amorphous Si3N4, surface groups: 4.3 NH2/nm² + 4.3 NH/nm², MoO2Cl2 adsorbed on a full inhibitor layer of benzenethiol (bound by PhSH + NH2* → C6H5S* + NH3; 3.4 per nm²), supercell area of 1.16 nm² / r²SCAN+rVV10 (remark: one patch of a glass that a learned potential made; the slab has a lower form) / nearest-neighbour distance from the molecule's O to surface H 2.09 Å / nearest-neighbour distance from the molecule's Mo to surface N 2.25 Å / height of the precursor Mo atom above the topmost heavy atom of the undisturbed layer -2.8 Å / Bader net charge of the adsorbate -0.26 e
amorphous SiO2 surface with an OH density of 4.1 nm⁻², methoxo(methyl)bis(methylcyclopentadienyl)hafnium adsorbed, supercell area of 1.45 nm² / r²SCAN+rVV10 (remark: one patch of a glass that a learned potential made; the reference surface relaxed to a lower form; the slab has a lower form) / nearest-neighbour distance from the molecule's O to surface H 1.56 Å / adsorption-induced elongation of the molecule's longest-stretched Hf-O bond 4 % / Bader net charge of the adsorbate 0.09 e